Formula  Functional  Result
hexagonal YInO3(10-10) on top of TiO2(110) (P4_2/mnm)  r²SCAN+rVV10  work of separation 1.43 J/m²; shortest interatomic distance across the interface 1.77 Å; interface dipole -1.64 eV
tetragonal TeO2(100) on top of tetragonal CoF2(100)  r²SCAN+rVV10  work of separation 0.487 J/m²; shortest interatomic distance across the interface 2.01 Å; interface dipole -1.61 eV
Pm-3m CoAl(110) on Fm-3m Cu(111), fit 4  r²SCAN+rVV10  work of separation 3.49 J/m²; shortest interatomic distance across the interface 2.33 Å; contact potential difference Φ(CoAl) − Φ(Cu) -0.0534 eV
P213 CoSi(110) on C2/m CuAl(11-2)  r²SCAN+rVV10  work of separation 3.08 J/m²; shortest interatomic distance across the interface 2.31 Å; contact potential difference Φ(CoSi) − Φ(CuAl) 0.690 eV
Pm-3n Nb3Au(111) on P63/mmc Ru(0001)  r²SCAN+rVV10  work of separation 4.61 J/m²; shortest interatomic distance across the interface 2.50 Å; contact potential difference Φ(Nb3Au) − Φ(Ru) -1.26 eV
cubic Cu15Si4(110) on top of tetragonal MoO2(100), coincidence cell 2  r²SCAN+rVV10  work of separation 1.28 J/m²; shortest interatomic distance across the interface 1.88 Å; contact potential difference Φ(Cu15Si4) − Φ(MoO2) -1.64 eV
trigonal MgO2H2(0001) on top of rhombohedral B6P(0001), coincidence cell 2  r²SCAN+rVV10  work of separation 0.278 J/m²; shortest interatomic distance across the interface 2.31 Å; interface dipole -0.649 eV
cubic TiN(100) on top of tetragonal Pt2Si(101), coincidence cell 3  r²SCAN+rVV10  work of separation 1.68 J/m²; shortest interatomic distance across the interface 2.17 Å; contact potential difference Φ(TiN) − Φ(Pt2Si) -2.13 eV